Simulation summary

formula	space group	case	functional	remark	result
reaction Co(CH3CH(CH2)CH3)Cl* → Co(CH3C(CH2)CH3)Cl* + H* on Al/Co-terminated CoAl(110)	-	-	r2SCAN+rVV10//rev-vdW-DF2	this method puts whole depositions too far uphill; the energy of spin polarization is rev-vdW-DF2's; the program warned about an electronic state; the slab's lower magnetic state isn't used	ΔE_r (each adsorbed species calculated separately) -0.88 eV
amorphous indium gallium zinc oxide with an atomic ratio of In:Ga:Zn = 1:1:2	-	O atom (neighbours Ga at 1.94 Å (which has 4 O), Zn at 1.94 Å (4 O), Zn at 2.03 Å (4 O); 2.32 Å from the defect) at interstitial H (charge 0; as H on metal; nearest metals Zn at 1.8 Å, Zn at 1.8 Å, Ga at 2.5 Å, Zn at 2.9 Å and Zn at 3.0 Å)	DFT-r2SCAN	a learned potential made the glass; the structure isn't a minimum in HSE06; this form is never the stable one in HSE06	integrated s spin density within the atom's PAW sphere 0.004 electrons; p component of the local spin magnetization in the PAW sphere 0.136 electrons
amorphous InGaZnO4 with a low mass density of 5.53 g cm⁻³	-	Zn atom (neighbours O at 2.01, 2.06, 2.11, 2.16 and 2.28 Å; nearest metal Zn at 2.91 Å; 5.28 Å from the defect) at an O vacancy holding one H (charge 0; as H on metal; the missing O was bonded to 1 In, 1 Ga and 2 Zn; nearest metals Ga at 1.9 Å, Zn at 2.0 Å, In at 2.2 Å, Zn at 2.7 Å and Ga at 3.5 Å)	HSE06 on r2SCAN geometries	a learned potential made the glass; it may ionize in a larger cell; this form is never the stable one in HSE06	integrated s spin density within the atom's PAW sphere 0.006 electrons; p component of the local spin magnetization in the PAW sphere 0.004 electrons; spin-up minus spin-down d occupation in the atom's PAW sphere 0.001 electrons
perovskite CaTiO3 with 2 Nb for Ti and 1 Ca vacancy in 8 formula units	-	lowest arrangement found, stress-free, space group P1, pseudocubic axes a ≤ b ≤ c, single domain at 0 K and fixed strain	DFT (LDA)	the same calculation in r2SCAN+rVV10 missed its lab check; the cell is polar, so this may be a frozen ferroelectric's response; r2SCAN+rVV10 overestimates undoped CaTiO3's permittivity	smallest principal component of the static permittivity tensor 74.2; middle eigenvalue of ε_static 104; static dielectric constant ε_s (largest principal component) 126
elementary step RuCl* → Ru* + Cl* on Ru(0001) in the presence of 11.8 preadsorbed O* per nm²	-	1.02 nm² cell	rev-vdW-DF2	this method missed its lab check on clean surfaces' barriers; the layer rearranges into a higher form than its reference, and a lower one may exist; no saddle, and the path may rise further; the top lies below the separated reactants or products	E_max(proposed path) − E(adsorbed reactant) 0.49 eV; proposed-path E_max relative to infinitely separated product adsorbates -0.05 eV
SiGe (F-43m) with Al on 1.56% of the Ge sites (3.7×10²⁰ cm⁻³)	-	ordered alloy, periodic array of neutral dopants, at the undoped r2SCAN lattice, no spin-orbit coupling	DFT-r2SCAN	the same calculation in HSE06 missed its lab check	hole optical effective mass 0.305 m_e; intraband plasma frequency 1.29 eV
NiSi	Pnma, #62	B in an interstitial position (B_i), most stable site, B next to 4 Si and 6 Ni	DFT-r2SCAN	-	lowest of the three local vibrational mode energies of B (host atoms fixed) 47 meV; ħω_2 of B in the frozen host (ω_1 ≤ ω_2 ≤ ω_3) 63 meV; highest B vibrational frequency ħω in the rigid-lattice approximation 66 meV
monoclinic HfO2(010) between Mo(110) electrodes	-	O atom (bonded to 2 Hf at 2.02 to 2.07 Å and 1 Mo at 2.02 Å; 2.1 Å into the monoclinic HfO2(010) from the electrode's outer plane) in a stack	LAK ΔSCF on r2SCAN geometries	atoms' shifts narrowly missed their lab check; one small model of the interface; the oxide's binding energies are probably too high	O 1s binding energy relative to the Fermi level, calibrated to one measured line 530.07 eV
quartz (SiO2)	P3221, #154	As replacing Si (As_Si), net spin 1 μB at charge 0 and 0 μB at charge -1	DFT-HSE06	one charge is never the lowest (negative U)	(0/-) defect level above the top of the valence band 4.34 eV; (0/-) defect level below the bottom of the conduction band 3.48 eV
C diffusion into the Pd(111) surface	-	1.7 C atoms/nm², from its most stable site on the surface to that up to 2.15 Å deep	BEEF-vdW on rescaled rev-vdW-DF2 geometries	-	overall activation energy (no ZPE) 0.19 eV
F2 adsorbed on amorphous HfO2 with 6.7 OH per nm²	-	coverage 0.84 per nm², reacted: split into 2 × F (on Hf), 1 F-F bond opened	r2SCAN+rVV10	one small patch, and a learned potential made the glass	net Bader charge of the original adsorbate species -1.54 e; vacuum-level change caused by the adsorbate 0.56 eV
InP(100)-(2×2), ending in P dimers with one H each	-	etch step *PH + HBr(g) → Br (on 2 In) + *PH-H (HBr splitting its H-Br bond), 1.39 nm² cell	r2SCAN+rVV10	-	phosphorus-hydrogen distance in the transition-state geometry, for the bond that forms 1.80 Å; Br-H separation at the saddle point (bond broken in the reaction) 1.64 Å; lower bound on the imaginary frequency of the first-order saddle point 255 cm⁻¹
clean Si-Co-Si trilayer-terminated CoSi2(111)	-	N atom (bonded to 2 C and Hf, and to Si of the surface; one of 3 alike) of intact adsorbed HfCp(NMe2)3, coverage 0.91 per nm²	r2SCAN+rVV10	-	bond length d(N-C) 1.48 Å; bond length d(N-Hf) 2.33 Å; r(N_ads–Si_surf) 1.89 Å; vertical distance above the highest heavy atom of the adsorbate-free surface 2.0 Å
β-Si3N4	-	Fe replacing Si (Fe_Si), charge -2, 4 unpaired electrons	PBEsol (partly with r2SCAN force constants) + T-matrix	not checked against measurements; the defect's scattering is probably a little low; a weak resonance can come from the cell's size; leaves out scattering by the defect's spin or reorientation; this method makes the pure crystal's conductivity far too high; sensitive to a small gap between the defect's levels	resonance frequency for phonon scattering 3.3 THz
RhSi(201) surface	Pnma, #62	outer planes as cut: RhSi/RhSi/Rh/Si at depths of 0.0/1.0/1.3/1.6 Å, axes: 5.6 × 3.1 × 6.4 Å	r2SCAN+rVV10//rev-vdW-DF2	not checked against measurements	E_vac − E_F 4.77 eV
Mo3 cluster on Cu(111)	-	lowest form found, unreacted with the surface	r2SCAN+rVV10	this method missed its lab check	per-atom dissociation energy of the supported cluster into isolated adatoms 1.28 eV; energy cost of splitting off one atom as an isolated adatom 1.80 eV; E/atom above the bulk metal 2.17 eV; cluster binding energy per atom with respect to atoms in vacuum (> 0 if bound) 3.81 eV
the gas-phase reaction In(NEtMe)3 → InH(NEtMe)2 + MeN=CHMe	-	-	transition-state theory on PBE0-D3(BJ)	not checked against measurements	log10 of the high-pressure-limit rate constant in s⁻¹ at 200 °C -2.2; log10 of the high-pressure-limit rate constant in s⁻¹ at 300 °C 0.4; log10 of the high-pressure-limit rate constant in s⁻¹ at 400 °C 2.3
the gas-phase reaction BH3 → BH + H2	-	-	ωB97M(2)//PBE0-D3(BJ)	not checked against measurements	ΔrH(298 K) 358.5 kJ mol⁻¹
interstitial O in amorphous In-Ga-Zn oxide (In:Ga:Zn = 2:1:3)	-	at a site where it rests at charge 0 as a peroxide ion, with O bonded to Zn at 1.95 Å, Zn at 1.97 Å, Zn at 2.43 Å, and O bonded to Zn at 1.95 Å, In at 2.22 Å, Fermi level at the conduction band minimum, against ½O2	DFT-HSE06	a learned potential made the glass; not checked against measurements, and a related check on crystals missed; one site in one model	formation energy at charge 0 0.88 eV; formation energy at charge -2 -0.57 eV
the reaction CH3C* → CH3* + C* on Si-terminated hexagonal MoSi2(10-11)	-	-	harmonic transition-state theory on r2SCAN+rVV10//rev-vdW-DF2	the same calculation in rev-vdW-DF2 missed its lab check on barriers	log₁₀ of the forward rate constant k_f (s⁻¹) at 200 °C -7.8; log₁₀ of the forward rate constant k_f (s⁻¹) at 300 °C -4.1; log₁₀ of the forward rate constant k_f (s⁻¹) at 400 °C -1.6; log10 of the backward rate constant in site⁻¹ s⁻¹ at 300 °C and unit coverages -6.5
W(CO)(N2)⁻ formation through loss of neutral CO in DEA to gaseous W(CO)2(N2)	-	-	PBE0-D3(BJ)//ωB97X-D3(BJ)	not checked against measurements	0 K thermochemical limit for the reaction 1.28 eV
WSi2(103) surface	I4/mmm, #139	axes: 3.2 × 3.2 × 7.9 Å	rev-vdW-DF2	not checked against measurements	surface energy σ 2.58 J/m²
P in place of one Co atom in the top plane of the ferromagnetic Co(0001) surface	-	-	RPBE on rescaled rev-vdW-DF2 geometries	the same calculation in rev-vdW-DF2 missed its lab check on pure metals	substitution energy ΔE_sub (P source: PH3 gas minus 3/2 H2, Co sink: bulk ferromagnetic Co) -1.30 eV; ΔE_seg (this site minus the equivalent site at 4.0 Å depth) -1.00 eV
amorphous In-Zn-O with In:Zn = 2:1	-	Zn atom (bonded to 5 O; 2.50 Å from the defect) at interstitial H (charge -1; as a hydroxyl; nearest metals Zn at 2.3 Å, Zn at 2.5 Å, In at 2.7 Å, In at 2.9 Å and In at 2.9 Å)	DFT-r2SCAN	such values missed their lab check; a learned potential made the glass; it may ionize in a larger cell; metals trap two of the electrons, and in HSE06 such forms are almost never as stable as charge +1; includes a lasting rearrangement of the glass	⁶⁷Zn C_Q 15.4 MHz; asymmetry parameter of the nuclear quadrupole interaction 0.43
heavily aluminum-doped InAs (F-43m, 1.1×10²¹ dopant atoms/cm³ on 6.25% of the indium sites)	-	periodic array of neutral dopants, at the undoped r2SCAN+rVV10 lattice, no spin-orbit coupling	LAK on r2SCAN geometries	not checked against measurements	v_doped/v_undoped (conduction band velocity, supercell folding corrected, at the filling level for one electron per dopant) 0.99; unfolded conduction-band spectral weight at the Fermi level expected for one electron per dopant 98 %; Al-derived fraction of the conduction band (CB) at the nominal Fermi level for one electron per impurity 1.7 %; projected weight of the undoped conduction band on the atom to be replaced, at the level one electron per dopant would reach 3.3 %
the gas-phase dissociative ionization e⁻ + ZnCl(O2CH) → Zn(O2CH)⁺ + Cl + 2 e⁻	-	-	PBE0-D3(BJ)//ωB97X-D3(BJ)	not checked against measurements	0 K thermochemical limit for the reaction 12.65 eV
carbon-doped HfO2, monoclinic P21/c polymorph, 6.25% cation-site doping	-	stress-free, one quasi-random Hf30C2O64 cell	r2SCAN+rVV10	not checked against measurements	mean high-frequency relative permittivity 4.42
YAG (Y3Al5O12)	Ia-3d	Na on Al's site, on the 16a site with 6 O neighbours at a mean 1.92 Å, with the pure elements as reservoirs	DFT-HSE06	not checked against measurements	formation energy (charge 0, Fermi level at VBM) 9.67 eV
GaN (wurtzite)	-	(0001) film at +2% biaxial strain, single domain	r2SCAN+rVV10	-	clamped-ion piezoelectric stress constant e33 -0.80 C/m2; e33 − e33^(0), with e33^(0) the clamped-ion term 1.81 C/m2; clamped-ion component C33 of the elastic tensor 434 GPa
amorphous SiO_x (x = 1.75) in a supercell of composition Si40O70	-	reaction Si-Si + HF → Si-F + H-Si of one molecule with one Si-Si bond, at one 2.29 Å bond picked for a low transition state, with the attacked Si bonded to 3 O and 1 Si, and the leaving Si to 3 O and 1 Si at angles of 100°, 109° and 120° to the bond	r2SCAN+rVV10	barely checked against measurements; the glass is a bond-switching model; other bonds change too; probably about 0.2 eV too low, to judge by coupled cluster on molecules	reaction barrier measured from the free molecule and the empty glass 1.10 eV; activation energy E_a from the lowest-energy pre-reaction state at the bond 1.02 eV
the aqueous cleavage of the P-F bond of [PH(O)2-F]⁻ by acid hydrolysis with H3O⁺	-	3 further explicit waters, etchant at 1 mol/L, associative path	r2SCAN-D4/SMD//B3LYP-D4	this method missed its lab check; probably too high, as the hydronium must stay beside the bond	ΔG_RC relative to isolated reactants (T = 25 °C) -3.8 kJ mol⁻¹; first transition-state free energy with respect to infinitely separated reactants (phosphorus–oxygen bond formation and hydrogen transfer, 25 °C) 79.3 kJ mol⁻¹; G_rel of the 1st intermediate (adduct, T = 25 °C, referenced to separated reactants) 81.0 kJ mol⁻¹; G_rel of intermediate 2 (adduct, 25 °C, reference: reactants at infinite separation) 51.3 kJ mol⁻¹; ΔG‡(TS3) relative to separated reactants (P–F scission + 2 H transfers, 25 °C) 64.3 kJ mol⁻¹; free energy of the product complex with respect to the isolated reactants at 25 °C -14.2 kJ mol⁻¹
Pt(MeCp)Me3 adsorbed on TiN(111), with a full layer of O in the places of the next N	-	coverage 1.08 per nm², intact	r2SCAN+rVV10	an idealized termination; a bond of the surface opens	E_def(surface) 1.62 eV; deformation energy of the adsorbate 0.24 eV; E_int between the deformed adsorbate and surface -2.53 eV; E_ads,nl (nonlocal dispersion part of the adsorption energy) -0.58 eV